[PBEsol] Mg₃PtPd, thin (001)-oriented layer, approximately 9 Å in thickness, {110}-oriented in the parent tetragonal frame, lithium in place of the outermost magnesium: work function = 3.69 eV
[r2SCAN+D4+SOC] RbI₃(010) [Pnma], 13.1 Å thick (remark: doubtful: it includes the strain energy of another functional's geometry): surface energy = 0.12 J/m²
[HSE06] CoTeMoO₆ [P2₁2₁2], nanosheet, 2 layers thick (remark: not the ground state): hole mass (harmonic mean over directions) = 4.654 m_e, largest spin moment on one atom = 2.705 μB
[r2SCAN] Cs2LiCrBr6 [P-3m1], (10-10) surface, 12.9 Å film: electron affinity = 3.64 eV
[HSE06] Mg₆ZnGa [I4/mmm] (remark: doubtful): density of states within about 0.4 eV of the Fermi level = 0.331 states/eV per atom
[HISS] MgScIr₂Ga₂, thin (112̄0)-oriented layer, thickness t ≈ 9 Å: computed band gap = 0.00 eV
[AM05] HfCoNiIn(110) [F4̄3m], 8.7 Å thick (remark: doubtful: it includes the strain energy of another functional's geometry): surface energy = 1.92 J/m²
[PET-MAD-S 1.6+D3(BJ) (machine-learned potential)] TiSn4S10 [P-3m1], neutral Ti interstitial, 45-atom cell, from the pure elements (remark: doubtful): formation energy = -1.80 eV
[LDA] Rh2Sb [Pnma], neutral Sb vacancy, 24-atom cell, Rh-rich (remark: doubtful: it includes the strain energy of another functional's geometry): formation energy = 3.12 eV
[HSE06] γ-InSe [R3m], Fe substituting for Se (site 1 of 2), 1 in 14: computed widest gap near the Fermi level = 0.797 eV, computed gap between filled and empty levels = 0.000 eV, net spin moment of the cell = 4 μB, largest spin moment on one atom = 3.333 μB [experimental value: undoped InSe (γ, R3m): band gap = 1.25 eV (single crystal, 298 K, PL peak energy, exfoliated multilayer flake about 20 nm thick, photoluminescence)]
[r2SCAN] α-WO₃ [P4/ncc], Al_W, 1 of 8 replaced (remark: doubtful): substitution energy = 4.87 eV
[HSE06] Zn₄SSe₃ [Cm]: shortest distance between two atoms = 2.355 Å